At the r2SCAN level, an isolated sheet of dibismuth tritelluride shows a length of lattice vector a of 4.390 Å, a b lattice parameter of 11.04 Å and a vertical distance between the top and bottom atoms of 6.569 Å.

At the LDA level, the (110) surface of Sc5ZrIn4 in P4/mmm (9.3 Å film) shows a computed band gap of 0.0 eV.

According to r2SCAN, the (110) surface plane of MgLaAgIn in F-43m (12.9 Å thick film) has an electronic DOS in a window of about ±0.2 eV centered on the Fermi energy of 0.521 states/eV per atom.

According to PBEsol, the (100) surface of ZrSnS4 in P21 (12.5 Å film) has an E_surf of 0.5 J/m².